Simulation summary

Ca2Si3 (Immm) by SOGGA => volume 20.2 Å³/atom
Pb2HfZrO6 (R3) by mBEEF (remark: doubtful: it relaxed to a cell whose proportions differ from the given one's by over 8%) => formation energy -2.74 eV/atom
CrFe2Rh (I4/mmm) by LDA (remark: doubtful) => magnetic moment 0.30 μB/atom
orthorhombic nickel germanide, (010) biaxial strain, ε = +0.8% by vdW-DF2 => calculated band gap 0.00 eV
magnesium cyanamide (R-3m), (0001) biaxial strain, ε = +1% by LDA => volume 10.8 Å³/atom
Ta3TiRh2 (P4mm) by r²SCAN => formation energy -0.38 eV/atom
fcc platinum by GGA-PBEsol => electron-phonon coupling constant λ 0.522, electrons' mean free path at 300 K 6.013 nm [lab value: electron–phonon coupling constant = 0.6 (empirical, from tunnelling, Tc and specific heat)]
LaPdCu2 (R3m) by SevenNet-l3i5 (machine-learned potential) => lowest optical phonon at the zone centre (negative if imaginary) 72.22 cm⁻¹
Sr2PtCu (R3m), on the lattice of Sr2NiCu by PBEsol+SOC => density of states within about 0.2 eV of the Fermi level 0.738 states/eV per atom
LiSbTe2 (P4mm) by LDA (remark: doubtful: the gap is so narrow that the bands may be crossed or inverted) => calculated smallest direct gap 0.143 eV
Nb2CN (Imm2) by r²SCAN => density 7.867 g/cm³, mean distance to the nearest neighbour 2.228 Å, mean distance from N to its 6 nearest neighbours 2.249 Å, mean distance from C to its 6 nearest neighbours 2.247 Å
Hf3Si4C7 (R3m), constrained to the Ti3Si4C7 lattice by HSE12s+SOC => calculated band gap 1.27 eV